Simulation summary

Q: What does HSE06-D3(BJ)//r2SCAN+rVV10 with a CCSD(T) cluster correction give for the reaction O-Al(iBu)2* + H2O → O-Al(iBu)(OH)* + isobutane (co-reactant's ligand exchange; following O-H* + Al(iBu)3 → O-Al(iBu)2* + isobutane; the grafted Al is bonded to one O and one OH of the surface) on hydroxylated α-cristobalite SiO2(101) (single silanols, 4.9 OH/nm²) (simulation box cross-sectional area: 1.63 nm2) (remark: r2SCAN+rVV10 missed its lab check on barriers)?
A: The activation barrier (from the adsorbed state) is 0.88 eV, the transition-state energy (relative to the separated reactants) is 0.00 eV and the reverse barrier (from the adsorbed products) is 1.36 eV.

Task: estimate the r2SCAN+rVV10 result for the reaction Ge2H6(g) + Cl* → GeH3* + GeH3Cl(g) (exchange with a surface group; the two bonds swap partners) at a surface Ge atom on Ge(001)-2x1:Cl (slab model with a 2.56 nm² lateral cell) (remark: not checked against measurements; a higher saddle may lie on the way; the saddle covers only a later part of the step).
Answer: activation barrier (from the adsorbed state) 1.94 eV, transition-state energy (relative to the separated reactants) 1.70 eV and overall barrier (largest rise from any state to a later one, desorption included) 1.94 eV

Q: What does r2SCAN+rVV10 give for the etch step Br(g) → Br (on the site's own Si), with the surface's Si-Si parted (the first reaction of Br• near the Si-Si chain bond of (*Si)(*SiF)SiF2; once the site has reacted with 1 F2) on Si(110) covered by 1 ML F (one per top Si atom) (periodic surface cell, 1.25 nm² in area) (remark: this method missed its lab check on barriers; another bond may react more easily; no saddle was found; semilocal DFT tends to lower or remove radicals' barriers)?
A: The activation barrier (from the start of the path) is 0.00 eV.

Task: estimate the HSE06-D3(BJ)//r2SCAN+rVV10 with a CCSD(T) cluster correction result for the etch step (*N)2(*NH)SiH + H2O(g) → (*N)2(*NH)Si(OH) + H2(g) (H2O replacing H) on β-phase Si3N4(0001) with 6.0 Si-H and 6.0 NH per square nanometre (simulation box with 1.50 nm² in-plane area) (remark: r2SCAN+rVV10 missed its lab check on barriers).
Answer: activation barrier (from the adsorbed state) 1.93 eV, transition-state energy (relative to the separated reactants) 1.57 eV, reverse barrier (from the adsorbed products) 2.66 eV and overall barrier (largest rise from any state to a later one, desorption included) 1.93 eV

Q: What does HSE06-D3(BJ)//r2SCAN+rVV10 give for the reaction SiHCl* → SiCl* + H* (decomposition of an adsorbed fragment; the group's H moves to a surface Ge atom that is two bonds from its site) bridging the two atoms of one dimer (Ge and Ge) on Si(001)-2×1 slab with Ge as its top layer and no other adsorbates (simulation box cross-sectional area: 2.36 nm2) (remark: r2SCAN+rVV10 missed its lab check on barriers)?
A: The activation barrier is 1.25 eV and the reverse barrier is 0.89 eV.

Q: What does r2SCAN+rVV10 give for the reaction Ga-O + H2 → Ga-H + H-O of one molecule with one Ga-O bond in a-Ga2O3 (at the bond with the lowest TS energy found) (remark: barely checked against measurements; a learned potential made the glass; probably about 0.2 eV too low, to judge by coupled cluster on molecules; the search is unsure in glasses with a metal; reducing the cations instead may be far more favourable)?
A: The activation barrier (from the molecule's lowest state beside the bond) is 0.30 eV.